Task: estimate the r²SCAN result for neutral V_S (site 8 of 8) in trigonal Cd7HgS8 (P3m1) (48-atom cell).
Answer: average outward breathing displacement of the defect's nearest neighbours -0.383 Å and maximum change in position of a host atom 1.196 Å

Task: estimate the r²SCAN result for neutral V_Y (site 1 of 2) in monoclinic In3N8Sc2Y3 (C2/m) (32-atom cell).
Answer: average outward breathing displacement of the defect's nearest neighbours 0.120 Å and maximum change in position of a host atom 0.158 Å

Task: estimate the r²SCAN result for neutral Mo_Co in hexagonal Co3MoRh3Ta (P-6m2) (24-atom cell).
Answer: average outward breathing displacement of the defect's nearest neighbours 0.042 Å and maximum change in position of a host atom 0.117 Å

Q: What does r²SCAN give for neutral V_Al (site 2 of 2) in rhombohedral Al2InN3 (R3) (24-atom cell)?
A: The average outward breathing displacement of the defect's nearest neighbours is 0.212 Å and the maximum change in position of a host atom is 0.354 Å.

Q: What does HSE06 give for neutral V_P in monoclinic Al4As3P (Pm) (32-atom cell)?
A: The average outward breathing displacement of the defect's nearest neighbours is -0.205 Å and the maximum change in position of a host atom is 0.349 Å.

Q: What does r²SCAN give for neutral V_Ti (3-fold site) in orthorhombic As2S2Ti7 (Imm2) (33-atom cell)?
A: The average outward breathing displacement of the defect's nearest neighbours is -0.144 Å and the maximum change in position of a host atom is 0.169 Å.

Task: estimate the r²SCAN result for a neutral P vacancy (site 3 of 6) in InGa7P6Sb2 (Pm) (32-atom cell).
Answer: average outward breathing displacement of the defect's nearest neighbours -0.154 Å and maximum change in position of a host atom 0.988 Å

Task: estimate the r²SCAN result for a neutral Sn vacancy (site 1 of 2) in MgFeSn2O6 (R3) (40-atom cell).
Answer: average outward breathing displacement of the defect's nearest neighbours 0.214 Å and maximum change in position of a host atom 0.361 Å

Q: What does r²SCAN give for neutral V_Ti (site 4 of 5) in orthorhombic InSn3Ti12 (Pmmm) (32-atom cell)?
A: The average outward breathing displacement of the defect's nearest neighbours is -0.001 Å and the maximum change in position of a host atom is 0.159 Å.

Task: estimate the r²SCAN result for neutral V_Co (6-fold site) in rhombohedral Co7Ge3Si3Zr4 (R3m) (34-atom cell).
Answer: average outward breathing displacement of the defect's nearest neighbours 0.035 Å and maximum change in position of a host atom 0.063 Å

Q: What does r²SCAN give for a neutral Cu vacancy (next to 10 Cu and 2 Si) in Cu7Si (Fm-3m) (32-atom cell)?
A: The average outward breathing displacement of the defect's nearest neighbours is -0.032 Å and the maximum change in position of a host atom is 0.043 Å.

Q: What does r²SCAN give for neutral V_N (site 1 of 5) in monoclinic CN5Ta5W (Pm) (24-atom cell)?
A: The average outward breathing displacement of the defect's nearest neighbours is 0.004 Å and the maximum change in position of a host atom is 0.145 Å.

Task: estimate the r²SCAN result for neutral V_Al (site 2 of 4) in orthorhombic Al4As3GaP2 (Imm2) (30-atom cell).
Answer: average outward breathing displacement of the defect's nearest neighbours -0.005 Å and maximum change in position of a host atom 0.096 Å

Q: What does r²SCAN give for neutral In_Pd in trigonal InNi2PdSb (P3m1) (30-atom cell)?
A: The average outward breathing displacement of the defect's nearest neighbours is 0.074 Å and the maximum change in position of a host atom is 0.288 Å.

Task: estimate the r²SCAN result for neutral Ge_Si (next to 1 Ge and 3 Si) in trigonal Ge2SiSn (P3m1) (32-atom cell).
Answer: average outward breathing displacement of the defect's nearest neighbours 0.040 Å and maximum change in position of a host atom 0.041 Å

Task: estimate the r²SCAN result for neutral V_C in trigonal CNTi6 (P-31c) (48-atom cell).
Answer: average outward breathing displacement of the defect's nearest neighbours 0.005 Å and maximum change in position of a host atom 0.038 Å